Computed values

With ωB97X-D3(BJ), we obtain for gaseous PdF4 (name: palladium tetrafluoride) a centre-to-ligand Pd–F distance of 1.836 Å, a smallest F–Pd–F valence angle of 92 deg and a maximum F–Pd–F valence angle of 159 deg. Calculations on interstitial O in amorphous In-Ga-Zn oxide (In:Ga:Zn = 5:1:6) (at a site where it rests at charge 0 as a peroxide ion, with O bonded to Zn at 2.04 Å, In at 2.22 Å, and O bonded to In at 2.36 Å, In at 2.44 Å, In at 2.47 Å) with DD-PBE0 (remark: a learned potential made the glass; not checked against measurements, and a related check on crystals missed; one site in one model; includes a lasting rearrangement of the glass) yield a charge-state transition level (0/2-) under the CBM of 1.09 eV and a charge-state transition level (0/2-) referenced to the VBM of 1.88 eV.